DFT results

Within HSE06, orthorhombic ZnSbAs (space group I212121, No. 24) is found to have a calculated band gap of 0.32 eV.
cubic K2SiH6 (space group Fm-3m) was studied in r²SCAN+rVV10, where its formation energy equals -0.27 eV per atom.
rhombohedral KYTe2 (space group R-3m, No. 166) was studied in HSE06, where its calculated least direct gap equals 3.03 eV, its density equals 4.46 g/cm³ and its energy above competing phases equals -142 meV/atom.
Within PBEsol, cubic Pd4ZnAl3 (space group Im-3m, No. 229) (wavelength: 633, thickness: 10) is found to have a least plasma energy over polarisations of 7.78 eV, a reflectance at 633 nm of 78 %, a plasmonic quality −ε1/ε2 at 633 nm of 2.50, a lightness L* of 78, a redness a* of 13 and a yellowness b* of 38.
Within scattering in proportion to the density of states in r²SCAN with spin-orbit coupling, rhombohedral As2TeSe2 (space group R-3m, No. 166) (temperature: 600) is found to have a Seebeck coefficient without doping at 600 K, with scattering in proportion to the density of states of -98 μV/K.
Within G0W0 from r²SCAN, hexagonal La2O3 (space group P-3m1) is found to have an excess of the least direct gap over the band gap by G0W0 from r2SCAN of 0.15 eV.
Within r²SCAN+D4, cubic Ga2ZrCl6 (space group Fm-3m, No. 225) is found to have a density of 3.12 g/cm³ and an energy above competing phases of 71 meV/atom.
Within GW (G0W0 from r²SCAN), hexagonal NaBaP (space group P-62m, No. 189) (start: r²SCAN) is found to have a calculated band gap of 1.83 eV.
Within r²SCAN+rVV10, InThI (space group P4/nmm) is found to have a density of 8.63 g/cm³, a cohesive energy of 4.13 eV/atom and a states at Fermi level of 0.472 per eV per atom.
Within r²SCAN, ScMo3B4 (space group Pmm2) is found to have an energy above competing phases of 28 meV/atom and a states at Fermi level of 0.25 per eV per atom.
Within r²SCAN, monoclinic LiBH4 (lithium borohydride) (space group Cc, No. 9) is found to have a largest longitudinal piezoelectric stress coefficient of 0.54 C/m², a largest transverse coefficient e31,f of a clamped film of 0.38 C/m² and a largest harvesting figure e31,f²/ε of 1.4 GPa.
Within r²SCAN, orthorhombic NaCe2N3 (space group Immm, No. 71) is found to have a formation energy of -1.32 eV per atom.
Within r²SCAN, rhombohedral PbHfF6 (space group R-3, No. 148) is found to have a static dielectric constant of 8.5.
Within r²SCAN, Ba2MgF6 (space group Cmce) is found to have a volume of 14.8 Å³ per atom.
Within r²SCAN+rVV10, hexagonal K3Cu4Se4 (space group P-6m2, No. 187) is found to have a density of 4.07 g/cm³, an energy above competing phases of 85 meV/atom, a cohesive energy of 3.41 eV/atom and a states at Fermi level of 0.20 per eV per atom.
Th3ZrO8 (space group I-42m) was studied in HSE06, where its calculated least direct gap equals 6.10 eV.